DFT results

optB88-vdW//r²SCAN+rVV10 run on clean (0001) surface of ruthenium, HfI4 adsorbed on a full inhibitor layer of bis(dimethylamino)dimethylsilane (bound by SiMe2(NMe2)2 → SiC6H17N2* + ½ H2; 1.9 per nm²), simulation cell cross-section 1.57 nm² (remark: not checked against measurements; it binds more strongly between the inhibitors) finished: molecular adsorption energy (negative if bound) = -0.62 eV
r²SCAN+rVV10 run on β-Si3N4(0001) with 6.0 × 10¹⁴ cm⁻² OH and 6.0 × 10¹⁴ cm⁻² NH, H2 adsorbed on a full inhibitor layer of (dimethylamino)trimethylsilane (bound by SiMe3(NMe2) + H* → SiC3H9* + C2H7N; 2.0 per nm²), simulation cell cross-section 1.50 nm² (remark: this method missed its lab check on layers' densities and losses; the slab has a lower form) finished: molecular adsorption energy (negative if bound) = -0.02 eV